r2SCAN+rVV10 run on La5Sn2NTe (P4/mmm, No. 123) finished: stiffness matrix element C11 = 109 GPa, stiffness matrix element C12 = 30.8 GPa, stiffness matrix element C13 = 44.6 GPa, stiffness matrix element C33 = 97.2 GPa, stiffness matrix element C44 = 17.2 GPa, stiffness matrix element C66 = 40.7 GPa
r²SCAN run on Nb12InSb3 (Pmmm, No. 47) finished: ρλ figure of merit along the worst transport axis = 20.9 ×10⁻¹⁶ Ω m²